ScInN$_2$ (space group P3m1), at 4 gigapascals / DFT (PBEsol) / lowest ω$_{opt}$(Γ) (< 0 if imaginary) 122.7 cm-1 / orientation-averaged phonon thermal conductivity at room temperature 54.72 W/(m·K) / lattice thermal conductivity perpendicular to the c axis at room temperature 61.51 W/(m·K) / lattice contribution to the c-axis thermal conductivity at room temperature 41.15 W/(m·K) / isotopically pure lattice thermal conductivity κ$_{pure}$ at room temperature, averaged over x, y and z 54.96 W/(m·K)